First-principles data

| formula | space group | case | theory | result |
|---|---|---|---|---|
| B6BrCs3H12Se4 | No. 186 | missing H atom (VH), on the 6c site with fractional coordinates (0.43, 0.57, 0.8) | DD-RSH-CAM | transition level above valence band (+1/0) 3.32 eV; transition level below conduction band (+1/0) 3.82 eV; transition level above valence band (0/-1) 5.24 eV; transition level below conduction band (0/-1) 1.89 eV |
| Ba4Sb4Ti | No. 137 | Sb-site Sn (SnSb) | HSE | transition level above valence band (+1/0) 0.21 eV; transition level below conduction band (+1/0) 0.87 eV; transition level above valence band (0/-1) 0.72 eV; transition level below conduction band (0/-1) 0.36 eV |
| In2GeSe | I-42d | B on Ge's site | HSE | transition level above valence band (0/-1) 0.04 eV; transition level below conduction band (0/-1) 0.45 eV |
| Al6Ge5 | No. 167 | missing Ge atom (VGe), 18e (0.35, 0, 0.25) | DD-RSH-CAM | transition level above valence band (-3/-4) 0.59 eV; transition level below conduction band (-3/-4) 0.02 eV |